Computed values

phospham (PN2H) [P212121] / r²SCAN / shear modulus 62 GPa / Young's modulus 143 GPa